Q: What does DFT-r2SCAN give for a Rh dopant on a Si site (Rh_Si) in Si2CN4 (space group Aea2) (remark: this charge state isn't settled)?
A: The Q_Bader(Rh), q = -2 is 0.84 e.

Task: estimate the DFT-r2SCAN result for a Rh dopant on an Y site (Rh_Y) in YAl3N4 (space group Cm) (chemically ordered alloy).
Answer: Q_Bader(Rh), q = +3 1.18 e, Q_Bader(Rh), q = +2 1.10 e, Q_Bader(Rh), q = +1 0.94 e, Q_Bader(Rh), q = -1 0.58 e and Q_Bader(Rh), q = -3 -0.37 e